First-principles data

| Formula | Symmetry | Method | Result |
|---|---|---|---|
| YRh(BO3)2 | No. 148 | r²SCAN, quasi-harmonic to first order | (∂P/∂T)_V at 300 K (r2SCAN) 1.69 MPa/K; r2SCAN a-axis CTE at 300 K 0.8 10⁻⁶/K; axial thermal expansivity along b at T = 300 K from r²SCAN 0.8 10⁻⁶/K; r²SCAN linear thermal expansion coefficient αc at 300 K 8.4 10⁻⁶/K |
| Pt2TiO6 | No. 162 | r²SCAN+rVV10, quasi-harmonic to first order | (∂P/∂T)_V at 300 K (r2SCAN) 0.96 MPa/K; thermodynamic Gruneisen parameter γth at T = 300 K from the r2SCAN meta-GGA 0.37 |